{"compound": "hydroxylated anatase TiO2(001) at a terminal OH coverage of 4.7 nm⁻²", "system": "N atom (in C7H20NSi, which has no bond to the surface; bonded to H, 2 C and Si; donating an H bond to O) of reacted SiMe3(NEt2) (turned into C7H20NSi (with H from the slab, with no bond to the surface)), coverage 0.78 per nm²", "method": "r²SCAN on r²SCAN+rVV10 geometries", "remark": "the real surface's full reconstruction is left out; other products may be lower", "N Bader charge (ground state) [e]": -1.44, "Bader charge on core-ionised N, counting the hole's positive charge [e]": -1.33, "Bader electrons gained by the adsorbate upon core-hole creation (overestimates the charge transfer)": 0.11}
{"compound": "clean β-Si3N4(0001) slab", "system": "surface N atom (bonded to 2 Si, and to Ge of the adsorbate; 0.3 Å below the adsorbate-free surface's top heavy atom) beside reacted GeH4 (split into GeH3 (on N and Si) and H (on Si)), coverage 0.67 per nm²", "method": "r²SCAN on r²SCAN+rVV10 geometries", "remark": "the surface is metastable, as it has a lower form; other products may be lower", "N Bader charge (ground state) [e]": -2.04, "Bader charge on core-ionised N, counting the hole's positive charge [e]": -1.58}
{"compound": "bare Ge(100) slab with p(2×2) dimer buckling", "system": "N atom (in C2H6N; bonded to 2 C, and to Ge of the surface) of the adsorbed product of the step Hf(NMe2)3* → Hf(NMe2)2* + NMe2* (earlier: Hf(NMe2)4 dissociates at its bond to NMe2), coverage 0.78 per nm²", "method": "r²SCAN on r²SCAN+rVV10 geometries", "remark": "the product may have lower forms", "N Bader charge (ground state) [e]": -1.24, "Bader charge on core-ionised N, counting the hole's positive charge [e]": -1.20, "Bader electrons gained by the adsorbate upon core-hole creation (overestimates the charge transfer)": 0.32}
{"compound": "clean monoclinic HfO2(-111) surface", "system": "N atom (in C4H12HfN2; bonded to 2 C and Hf) of the adsorbed product of the step Hf(NMe2)3* → Hf(NMe2)2* + NMe2* (earlier: Hf(NMe2)4 dissociates at its bond to NMe2), coverage 0.76 per nm²", "method": "r²SCAN on r²SCAN+rVV10 geometries", "remark": "the product may have lower forms", "N Bader charge (ground state) [e]": -1.33, "Bader charge on core-ionised N, counting the hole's positive charge [e]": -1.21, "Bader electrons gained by the adsorbate upon core-hole creation (overestimates the charge transfer)": 0.25}
{"compound": "GaN", "system": "In–Sn defect pair (InGa–SnGa), charge +1", "method": "r2SCAN", "net atomic charge from Bader analysis for one N atom 1.3 Å from the center of the defect [e]": -1.59, "net atomic charge from Bader analysis for one N atom 2.2 Å from the center of the defect [e]": -1.60, "average Bader charge of 2 N atoms 2.6 Å from the defect center [e]": -1.60, "average Bader charge of 2 N atoms 3.2 Å from the defect center [e]": -1.60, "net atomic charge from Bader analysis for one N atom 3.6 Å from the center of the defect [e]": -1.60, "average Bader charge of 2 Ga atoms 3.6 Å from the defect center [e]": 1.62}
{"compound": "AlN", "system": "Ge–Zr defect pair (GeAl–ZrAl), charge 0", "method": "r2SCAN", "net atomic charge from Bader analysis for one N atom 2.0 Å from the center of the defect [e]": -2.16, "net atomic charge from Bader analysis for one N atom 2.2 Å from the center of the defect [e]": -2.20, "average Bader charge of 2 N atoms 2.6 Å from the defect center [e]": -2.23, "average Bader charge of 2 Al atoms 2.8 Å from the defect center [e]": 2.41, "net atomic charge from Bader analysis for one Al atom 2.9 Å from the center of the defect [e]": 2.41, "average Bader charge of 2 N atoms 3.0 Å from the defect center [e]": -2.17}
{"compound": "h-BN", "space_group": "P63/mmc", "system": "Be on B's site next to N on B's site, at the measured lattice, charge -1, atom: N with 2 B at 1.40 Å and 1 Be at 1.54 Å, 1.5 Å from the defect", "method": "r2SCAN", "net Bader charge on N in the ground state [e]": -2.25, "defect-induced change in the Bader charge on nitrogen [e]": -0.03}
{"compound": "Si(110) with a full monolayer of H, one bound to each top Si atom", "system": "N atom (in F2HN, which has no bond to the surface; bonded to H and 2 F; donating an H bond to F) of reacted NF3 (split into F2HN (with H from the slab, with no bond to the surface) and F (on Si)), coverage 0.80 per nm²", "method": "r²SCAN on r²SCAN+rVV10 geometries", "remark": "other products may be lower; less sure, as electrons probably drifted into a level that the hole pulls down; a charge-transfer final state, so the main line may lie higher", "Bader charge on core-ionised N, counting the hole's positive charge [e]": -0.01, "Bader electrons gained by the adsorbate upon core-hole creation (overestimates the charge transfer)": 0.49}
{"compound": "TaN(001)/monoclinic HfO2(001)/TaN(001)", "system": "N atom (bonded to 5 Ta at 2.06 to 2.21 Å; 2.4 Å from the defect's centre; 2.1 Å into the electrode from the electrode's outer plane) at interstitial O (3.4 Å into the electrode from the electrode's outer plane) in a stack", "method": "r2SCAN", "remark": "one small model of the interface; the stack has a lower, rebuilt form; includes a wider rearrangement of the stack", "N Bader charge (ground state) [e]": -1.75}
{"compound": "hydroxyl-covered wurtzite-type ZnO(0001) bearing 5.6 bridge-bonded OH groups per square nanometer", "system": "N atom (in C8H21N2Sn; bonded to 2 C and Sn, and to Zn of the surface; one of 2 alike) of the adsorbed product of the step O-H* + Sn(tBu)(NMe2)3 → O-Sn(tBu)(NMe2)2* + HNMe2, coverage 0.92 per nm²", "method": "r²SCAN on r²SCAN+rVV10 geometries", "remark": "the slab has an unscreened polarization field; the product may have lower forms", "N Bader charge (ground state) [e]": -1.24, "Bader charge on core-ionised N, counting the hole's positive charge [e]": -1.19, "Bader electrons gained by the adsorbate upon core-hole creation (overestimates the charge transfer)": 0.28}
{"compound": "Si0.5Ge0.5(100)-(2×1) with the dangling bond of every dimer atom saturated by one Cl", "system": "N atom (bonded to 2 C and Hf, and to Si of the surface) of intact adsorbed Hf(NMe2)4, coverage 0.82 per nm²", "method": "r²SCAN on r²SCAN+rVV10 geometries", "remark": "one random arrangement of the alloy; at best metastable, as a reacted form is lower", "N Bader charge (ground state) [e]": -1.49, "Bader charge on core-ionised N, counting the hole's positive charge [e]": -1.32, "Bader electrons gained by the adsorbate upon core-hole creation (overestimates the charge transfer)": 0.22}
{"compound": "additional N atom in a-Ru80P20", "system": "in one cell, at the most stable site, with nearby atoms Ru 1.94, Ru 1.95, Ru 1.97, Ru 2.05, Ru 2.17 Å away", "method": "r2SCAN", "remark": "a learned potential made the glass", "partial charge on nitrogen from Bader analysis [e]": -0.99, "est. partial vol. of N [Å3]": 6.8, "Δr_max over all host atoms (found for Ru) [Å]": 0.32}
{"compound": "dried amorphous SiO2 substrate with exposed, strained silicon sites and 1.4 × 10¹⁴ free OH groups per cm²", "system": "N atom (bonded to 2 C and Si, and to Si of the surface) of intact adsorbed SiH2(NEt2)2, coverage 0.69 per nm²", "method": "r²SCAN on r²SCAN+rVV10 geometries", "remark": "one small patch, and a learned potential made the glass; the surface is metastable, as it has a lower form; at best metastable, as a reacted form is lower", "N Bader charge (ground state) [e]": -1.57, "Bader charge on core-ionised N, counting the hole's positive charge [e]": -1.37, "Bader electrons gained by the adsorbate upon core-hole creation (overestimates the charge transfer)": 0.15}
{"compound": "amorphous InGaZnO4 with 6.9 OH groups/nm²", "system": "N atom (bonded to 2 C and Si) of intact adsorbed SiH2(NEt2)2, coverage 0.43 per nm²", "method": "r²SCAN on r²SCAN+rVV10 geometries", "remark": "one small patch, and a learned potential made the glass; the surface is metastable, as it has a lower form; at best metastable, as a reacted form is lower; a bond of the surface opens", "N Bader charge (ground state) [e]": -1.52, "Bader charge on core-ionised N, counting the hole's positive charge [e]": -1.32, "Bader electrons gained by the adsorbate upon core-hole creation (overestimates the charge transfer)": 0.14}
{"compound": "amorphous Ta2O5 with 4.7 OH groups/nm²", "system": "N atom (in C6H19N3OTa; bonded to 2 C and Ta; one of 3 alike) of the adsorbed product of the step O-Ta(NMe2)4* + H2O → O-Ta(NMe2)3(OH)* + HNMe2 (earlier: Ta(NMe2)5 binds at O-H and loses NMe2 as HNMe2), coverage 0.79 per nm²", "method": "r²SCAN on r²SCAN+rVV10 geometries", "remark": "one small patch, and a learned potential made the glass; the surface is metastable, as it has a lower form; the product may have lower forms", "N Bader charge (ground state) [e]": -1.27, "Bader charge on core-ionised N, counting the hole's positive charge [e]": -1.20, "Bader electrons gained by the adsorbate upon core-hole creation (overestimates the charge transfer)": 0.15, "initial-state N 1s CLS range over like atoms (max − min) [eV]": 0.15}
{"compound": "bare cubic TaN(100), distorted", "system": "N atom (bonded to 2 C and Hf) of intact adsorbed Hf(NEtMe)4, coverage 0.65 per nm²", "method": "r²SCAN on r²SCAN+rVV10 geometries", "remark": "the thin slab distorts; the surface is metastable, as it has a lower form", "N Bader charge (ground state) [e]": -1.31}
{"compound": "clean (100) surface of copper", "system": "N atom (bonded to O, and to 4 Cu of the surface) of intact adsorbed NO, coverage 0.99 per nm²", "method": "r²SCAN on r²SCAN+rVV10 geometries", "N Bader charge (ground state) [e]": -0.26, "Bader charge on core-ionised N, counting the hole's positive charge [e]": -0.58, "Bader electrons gained by the adsorbate upon core-hole creation (overestimates the charge transfer)": 1.14}
{"compound": "TiN(001)/amorphous HfO2/TiN(001) with an excess of 5.2 O atoms nm⁻²", "system": "N atom (bonded to 5 Ti at 2.06 to 2.10 Å; 3.0 Å from the defect's centre; 4.3 Å into the electrode from the electrode's other outer plane) at an N vacancy (4.3 Å into the electrode from the electrode's outer plane) in a stack", "method": "r2SCAN", "remark": "one small model of the interface; the stack has a lower, rebuilt form; includes a wider rearrangement of the stack", "N Bader charge (ground state) [e]": -1.72}